Calculated properties

According to r2SCAN, HgSr [Pm3̄m] has a N(E) within ~0.4 eV of E_F of 0.636 states/eV per atom. At the LDA level, Al₂RuCo [P4/mmm] (periodic 2/2 multilayer) shows a N(E) within ~0.4 eV of E_F of 0.581 states/eV per atom. At the PBE level, rock salt titanium(IV) carbide shows a N(E) within ~0.4 eV of E_F of 0.157 states/eV per atom. At the PBEsol level, Y4Cd3Hg [Im-3m] shows a N(E) within ~0.4 eV of E_F of 0.953 states/eV per atom, a Voigt–Reuss–Hill shear modulus of 28.15 GPa, a VRH Young's modulus of 74.02 GPa, a highest zone-center phonon frequency of the computed cell of 166.8 cm⁻¹, an energy relative to the composition-weighted average of YCd and YHg in their Pm3̄m forms of 1.728 meV per atom and a Poisson's ratio from the Hill-averaged bulk and shear moduli of 0.315. According to LDA, Ru₃YB₂ [P6/mmm] has a N(E) within ~0.4 eV of E_F of 0.660 states/eV per atom. According to PBEsol, PdAgMg₂Sb₂ [P4̄m2] (remark: doubtful) has a N(E) within ~0.4 eV of E_F of 0.316 states/eV per atom. According to PBE, Pb₃MgSe₄ [Pm3̄m] has a N(E) within ~0.4 eV of E_F of 0.032 states/eV per atom. According to SCAN, L12 Au₃Ag has a N(E) within ~0.4 eV of E_F of 0.259 states/eV per atom.